Calculated properties

Within RPBE ΔSCF on r2SCAN+rVV10 geometries, a surface W atom (bonded to 10 W, and to N of the adsorbate; 0.1 Å above the adsorbate-free surface's top heavy atom; one of 2 alike) beside intact adsorbed NO on clean W(110) (coverage 0.88 × 10¹⁴ cm⁻²) (remark: its lab check passed, but had no case like this; at best metastable, as a reacted form is lower) is found to have a W 4f7/2 core-level binding energy relative to E_F (calibrated against one experimental peak) of 31.24 eV and a ΔBE(W 4f7/2) vs. the substrate peak of -0.15 eV.